[DD-PBE0 on HSE06 geometries] 4H-silicon carbide, carbon divacancy (VC–VC), 4H polytype, charge -1, spin 1/2, on the quasi-cubic site of C and the quasi-cubic site of C, about C1 symmetry, nucleus: Si with 2 C at 2.14 to 2.16 Å and 3 Si at 2.33 to 2.45 Å, 3.91 Å from the atom with the most spin: atomic spin population (Voronoi partitioning) = 0.025 electrons
[r²SCAN+rVV10] wurtzite Al0.67Sc0.33N(0001) thin-film capacitor with its top and bottom Pt(111) electrodes shorted together, 8 cation planes thick, ordered alloy with zigzag chains of the rarer cation, fcc Pt strained to fit the film, abrupt single-domain model, with Mg in place of all the outermost cations at its top interface, polarized toward the top interface, polarity named as it started, at the interface that the polarization points toward (remark: not checked against measurements; the film didn't stay uniform, so its phase and any polarization are only the starting ones; the film reconstructed here): number of contacts per unit area between film N and electrode Pt atoms = 10.9 per nm², smallest interatomic separation between film-side N and electrode-side Pt = 2.08 Å, mean separation of film N and electrode Pt atoms in contact across the interface = 2.08 Å, number of contacts per unit area between film Mg and electrode Pt atoms = 25.3 per nm², smallest interatomic separation between film-side Mg and electrode-side Pt = 2.64 Å, mean separation of film Mg and electrode Pt atoms in contact across the interface = 2.91 Å
[CCSD(T)//ωB97X-D3(BJ)] gas-phase dissociation HfMeF2 → HfF2 + CH3 (remark: not checked against measurements; the spin-orbit correction may lower a closed shell slightly too much): BDE at 0 K = 2.81 eV
[r²SCAN ΔSCF] C (carbon) (Fd-3m, cubic), oxygen-oxygen pair (OC–OC), charge +2, atom: O with 3 C at 1.53 Å, part of the defect (remark: such values missed their lab check): O 1s core-level binding energy shift relative to interstitial O in charge state 0 = 3.97 eV, initial-state contribution to the O 1s core-level shift relative to interstitial O in charge state 0 = 5.20 eV, final-state relaxation contribution to the O 1s BE shift (reference: O interstitial at charge 0) = -1.23 eV
[ωB97X-D3(BJ)] gaseous Ru(CO)3(tBu-dad)⁺, doublet, cation of: tricarbonyl(1,4-di-tert-butyl-1,4-diazabutadiene)ruthenium: shortest Ru–C bond length (central atom to ligand) = 1.918 Å, longest centre–ligand distance r_max(Ru–C) = 1.936 Å, ruthenium–nitrogen distance (centre to ligand) = 2.130 Å, narrowest C–Ru–C angle = 85 deg, largest C–Ru–C bond angle = 95 deg, smallest C–Ru–N bond angle = 97 deg
[r2SCAN] Si (silicon) (Fd-3m, cubic), ordered alloy with Zn substituting for 1 of 16 Si atoms, neutral Si15Zn supercell, space group F-43m, uniaxial tension along [111], all other stress components relaxed: dilatation at 1% applied strain in tension = 0.5 %, dilatation at 2.5% applied strain in tension = 1.1 %, dilatation at 5% applied strain in tension = 2.2 %, dilatation at 7.5% applied strain in tension = 3.6 %, dilatation at 10% applied strain in tension = 5.3 %, dilatation at 12.5% applied strain in tension = 7.2 %
[LAK on r²SCAN geometries] amorphous In-Ga-Zn oxide (In:Ga:Zn = 2:1:2), O atom (bonded to 4 In at 2.10 to 2.28 Å), defect-free, quenched sample 2 (remark: such values missed their lab check; a learned potential made the glass): oxygen-17 quadrupolar coupling C_Q = -0.80 MHz
[r2SCAN] wurtzite AlN with Lu on 41.7% of the cation sites, stress-free, one quasi-random Al28Lu20N48 cell (remark: the same calculation in r2SCAN+rVV10 missed its lab check): optical dielectric constant normal to the c-axis = 5.15, out-of-plane optical dielectric constant (parallel to c) = 5.33
[B2GP-PLYP-D3(BJ)//ωB97X-D3(BJ)] gaseous Sn(iPr)⁻, triplet, anion of: isopropyltin (remark: the singlet is spin-contaminated, so the true gap is probably about twice this): E(singlet) − E(triplet) = 0.22 eV
[r2SCAN] amorphous gallium zinc oxide with an atomic Ga:Zn ratio of 1:5, Ga atom (bonded to 4 O; 3.02 Å from the defect) at interstitial H (charge +1; as a hydroxyl; nearest metals Zn at 2.3 Å, Zn at 2.4 Å, Zn at 2.5 Å, Zn at 2.7 Å and Zn at 3.0 Å) (remark: not checked against measurements; a learned potential made the glass; without the cell's charged background, about 0.2 eV higher per unit of positive charge; with the core hole its sign may differ): initial-state contribution to the Ga 1s binding energy shift from the average over Ga atoms in the defect-free film = 0.38 eV, initial-state ΔBE(Ga 1s) vs. the same atom without the defect = 0.13 eV
[r2SCAN] a-InGaZnO4 cooled at a rate of 3 × 10¹² K/s, O atom (bonded to 1 In, 1 Ga and 1 Zn; 3.20 Å from the defect) at interstitial H (charge -1; as a hydroxyl; nearest metals Ga at 2.3 Å, Ga at 2.5 Å, In at 2.7 Å, In at 2.9 Å and Ga at 2.9 Å) (remark: such values missed their lab check; a learned potential made the glass; it may ionize in a larger cell; metals trap two of the electrons, and in HSE06 such forms are almost never as stable as charge +1; includes a lasting rearrangement of the glass): oxygen-17 quadrupolar coupling C_Q = 4.67 MHz, electric field gradient asymmetry parameter = 0.86
[r²SCAN with HSE06 band edges] α-Si3N4 (P31c), As on N's site, on the 6c site with 3 Si neighbours at a mean 1.73 Å (remark: a charge may not be stable; an unsure finite-size correction; the carriers may be the host's own; the host's gap may be too narrow): (2+/4+) CTL above the VBM = 0.08 eV, (2+/4+) CTL below the CBM = 6.05 eV
[HSE06 on r²SCAN+rVV10 geometries] antipolar orthorhombic (Pbca) ZrO2 with Y on 6.25% of cation sites, compensating vacancies on 1.56% and uncompensated vacancies on 3.12% of O sites, zero external stress, random alloy modelled by one Zr30Y2O61 SQS (remark: not checked against measurements): energy referenced to the polar Pca21 structure = -0.3 meV per formula unit
[r2SCAN] one Mg interstitial in carbon-doped oxide (SiCOH) with a methyl-to-Si ratio of 1/3, for q = 0, averaged over cells with only the lowest-energy site of each counted (remark: the glass is a bond-switching model): Bader partial charge of magnesium = 1.75 e, net spin magnetization = 0 μ_B
[HSE06 on r²SCAN+rVV10 geometries] the 180° domain wall on (21-30) in wurtzite GaN, an IDB* with a kink every 2½ cells, whose step moves those kinks, at +4% biaxial strain across the polar axis (remark: not checked against measurements): domain wall formation energy (DWE) = 277.3 mJ/m², barrier to domain-wall propagation by one step, whole wall moving together = 159.0 mJ/m²
[r²SCAN+rVV10 with HSE06 band edges] tellurobismuthite (bismuth telluride), hydrogen interstitial defect (H_{i}), using elemental reference phases for the atomic chemical potentials (remark: a lower state may be missing; not checked against measurements): formation energy (EF = Eg/2) = 0.87 eV, most stable charge state with the Fermi level at midgap = 1 e
[HSE06//r²SCAN+rVV10] initially clean amorphous HfO2 with 5.0 O atoms per nm² each replaced by 2 Cl, reaction O(surface) + 2 HCl(g) → 2 Cl(surface) + H2O(g), 1.20 nm² surface cell (remark: not checked against measurements; a rebuilt layer, which a real surface needn't reach; one patch of a glass that a learned potential made): mean reaction energy between zero coverage and this coverage = -1.15 eV, mean ΔE_rxn from 2.5 nm⁻² up to this coverage = -0.49 eV
[ωB97X-D3(BJ)] gaseous RhH(CH2CHCH2)I(CO): μ_tot = 5.46 D
[DD-PBE0 on HSE06 geometries] cubic boron nitride, carbon substituting for nitrogen (CN), charge 0, spin 1/2, about C3v symmetry, nucleus: N with 4 B at 1.53 to 1.58 Å, 2.62 Å from the atom with the most spin, mean of 3 alike: isotropic hyperfine parameter A_iso of ¹⁴N = 3.79 MHz, ¹⁴N anisotropic hyperfine constant b (A∥ = a + 2b) = 2.73 MHz, ¹⁴N quadrupole coupling constant e²qQ/h = 0.39 MHz, atomic spin population (Voronoi partitioning) = 0.040 electrons
[r2SCAN] layered hexagonal phase of AlN containing magnesium at 16.7% and titanium at 16.7% of the cation sites, constrained to stay flat, zero external stress, random alloy modelled by one Al32Mg8Ti8N48 SQS (remark: the same calculation in HSE06 missed its lab check): calculated E_gap (counting any defect levels) = 0.86 eV
[a mean-field microkinetic model on rev-vdW-DF2 (worse than guessing on published processes)] thermal ALD of rhodium films on Rh(111) from RhH(PF3)4, with O2 as the second reactant, doses: 10 Pa for 2 s then 100 Pa for 10 s, with 5 s purges (remark: this model missed its lab check; no growth of Rh, with solid RhO2 favoured; that may be false, as this functional puts deposition too far uphill; the precursor alone deposits more if its residues can form a compound): net Rh deposition per ALD cycle at 300 °C = 0.068 atoms/nm², net Rh deposition per ALD cycle at 400 °C = 0.066 atoms/nm²
[PBEsol] ZrO2 in the polar orthorhombic phase (space group Pca2_1, No. 29) with uncompensated V_O on 1.56% of O sites, no applied stress, Zr32O63 model cell, single-domain crystal, axis convention: 1 the longest axis, 3 parallel to P on the fluorite-referenced branch (remark: not checked against measurements): elastic modulus C44 = 81 GPa, elastic modulus C55 = 85 GPa, elastic modulus C66 = 121 GPa
[unimolecular rate theory on PBE0-D3(BJ)] gaseous AlH2(Me-amd), 10 Pa in 100 Pa of N2, Me-amd: N,N'-dimethylacetamidinate (remark: the same calculation in ωB97M-V missed its lab check on main-group rates): log10 k_uni (k_uni in s⁻¹, summed over all one-step decomposition channels) at 100 °C = -17.3, log10 k_uni (k_uni in s⁻¹, summed over all one-step decomposition channels) at 200 °C = -11.2, log10 k_uni (k_uni in s⁻¹, summed over all one-step decomposition channels) at 300 °C = -7.1, log10 k_uni (k_uni in s⁻¹, summed over all one-step decomposition channels) at 400 °C = -4.2, temperature at which the total single-step unimolecular decomposition rate constant reaches 0.01 s⁻¹ = 505 °C
[r²SCAN+rVV10] Mo/o-Hf0.5Zr0.5O2/Mo stack in short circuit ((001)-oriented Pca2_1 film, (110)-oriented metal), 8 cation layers, chemically ordered alloy, body-centered cubic Mo strained into lattice match with the film, sharp-interface monodomain model, P relative to Fm-3m fluorite, top-interface F excess of 1/2 per terminating cation, polarized from bottom to top (remark: not checked against measurements): E⊥ in the film (normal to the film plane, negative if opposing P) = 0.5 MV/cm